First-principles data

According to GGA-PBEsol, the In_Ga defect (site 1 of 2) in Al4Ga3As7 (space group I-4m2) (1 of 6 replaced) has a substitution energy of 0.35 eV. According to r²SCAN+SOC, SnY4SbSeS (space group P2/m) has a formation energy of -1.65 eV per atom. At the HSE level, a (100)-cut slab of NiTiSi2 (around 11 Å in thickness, indices relative to the ordered structure's axes) shows a calculated band gap of 0.00 eV. At the MVS level, a (010) slab of NiNbTa (space group Fddd) (film 6.3 angstroms in thickness) shows a density of states within about 0.2 eV of the Fermi level of 1.105 states/eV per atom. At the vdW-DF-C09 level, Pt5IrLa8 (space group I-4) shows a density of states within about 0.4 eV of the Fermi level of 0.881 states/eV per atom. According to r²SCAN, ZnCa4O5 (space group I4) has a volume of 13.0 Å³ per atom. At the GGA-PBEsol level, TaWCr2 (space group Fm-3m) shows a density of states within about 0.4 eV of the Fermi level of 0.602 states/eV per atom. At the PET-OMat-S (machine-learned potential) level, FeRuTiGe (space group F-43m) (remark: without LO-TO splitting) shows a highest zone-center phonon of 261 cm⁻¹. According to r²SCAN+rVV10, a 2D form of Sc2STe2 (space group Cm) (number of layers: 2) has a calculated band gap of 0.27 eV. At the r²SCAN level, Al6ZrSc2 (space group P6/mmm) shows a density of states within about 0.4 eV of the Fermi level of 0.346 states/eV per atom. According to rVV10, a 2D form of HfS2 (space group R-3m) (number of layers: 2) has a hole mass (harmonic mean over directions) of 0.265 m_e. At the HSE level, a (100) slab of HgZrS2 (space group C2/c) (film 6.2 angstroms in thickness) shows an ionization energy of 5.82 eV. At the vdW-DF3-opt2 level, a (101) slab of Zn3Ni2Rh (space group P4/mmm) (film 11.0 angstroms in thickness) shows a density of states within about 0.2 eV of the Fermi level of 0.515 states/eV per atom. At the rVV10 level, Sn2CaO3 (space group Pnma) shows a volume of 18.8 Å³ per atom. At the MACE-MPA-0 (machine-learned potential) level, ZnAgZr4 (space group P4/mmm) shows a volume of 20.9 Å³ per atom. According to r²SCAN, AuCsSe2S (space group C2/c) has a calculated band gap of 1.70 eV.